Cs2SiI6 (Fm-3m) / r2SCAN+rVV10 / formation energy from the elements -0.97 eV per atom
FeNbSi (Pnma) / DFT-r2SCAN / mass density 7.06 g/cm³ / energy relative to competing phases -58 meV/atom / cohesive energy (E_coh) 5.82 eV per atom / electronic density of states at the Fermi level N(EF) 0.59 per eV per atom
Ti2Ni-type CoHf2 / DFT-r2SCAN / atomic volume 17.8 Å³ per atom
Al3CaBa2Si3 (P63/mcm) / DFT-r2SCAN / computed bandgap 0.00 eV
CuZr2As2 (P63/mmc) / DFT-PBEsol / atomic volume 17.5 Å³ per atom
disilver chromate (Fddd) / DFT-PBE / mass density 5.25 g/cm³ / energy relative to competing phases -11 meV/atom / cohesive energy (E_coh) 4.17 eV per atom; vs observed: Ag2CrO4 (Pnma): density = 5.6 g/cm³
Ni3V2S6 (R-3) / DFT-r2SCAN / formation energy from the elements -0.81 eV per atom
MnCa3Li5N6 (P21/m) / derived from the RPA on formation and cohesion (on PBEsol's orbitals) / formation energy per nitrogen atom in the random phase approximation -1.61 eV